Simulation summary

- Cd2NaPrS4 (#164), carriers: electrons: PBEsol, with HSE06's band energies electron mobility along the highest-mobility axis (full matrix elements) 170 cm²/Vs, μn in the basal plane of a hexagonal, trigonal or tetragonal structure 170 cm²/Vs, electron mobility μn parallel to c (tetragonal, trigonal or hexagonal symmetry) 160 cm²/Vs, product of the electron mobility and the 3/2 power of the relative DOS effective mass 18 cm²/Vs, momentum relaxation time τm of electrons 23 fs, magnitude of the thermoelectric power α for electron doping of 10¹⁸ cm⁻³ within that model 270 μV/K
- 3R-AgAlO2, carriers: electrons: PBEsol, with HSE06's band energies electron mobility along the highest-mobility axis (full matrix elements) 230 cm²/Vs, μn in the basal plane of a hexagonal, trigonal or tetragonal structure 76 cm²/Vs, c-axis electron mobility 230 cm²/Vs, product of the electron mobility and the 3/2 power of the relative DOS effective mass 68 cm²/Vs, momentum relaxation time τm of electrons 39 fs, magnitude of the thermoelectric power α for electron doping of 10¹⁸ cm⁻³ within that model 400 μV/K
- SSeSi (#59), carriers: electrons: PBEsol, with HSE06's band energies electron mobility along the highest-mobility axis (full matrix elements) 290 cm²/Vs, product of the electron mobility and the 3/2 power of the relative DOS effective mass 69 cm²/Vs, momentum relaxation time τm of electrons 43 fs, magnitude of the thermoelectric power α for electron doping of 10¹⁸ cm⁻³ within that model 350 μV/K, acoustic phonon contribution to electron resistivity (to the nearest 5%) 25 %, conduction-band density-of-states mass from the HSE06 band structure 0.48 m_0
- Ge2K2O3 (#199), carriers: both: PBEsol, with HSE06's band energies electron mobility along the highest-mobility axis (full matrix elements) 32 cm²/Vs, product of the electron mobility and the 3/2 power of the relative DOS effective mass 70 cm²/Vs, momentum relaxation time τm of electrons 22 fs, magnitude of the thermoelectric power α for electron doping of 10¹⁸ cm⁻³ within that model 490 μV/K, acoustic phonon contribution to electron resistivity (to the nearest 5%) 5 %, conduction-band density-of-states mass from the HSE06 band structure 1.70 m_0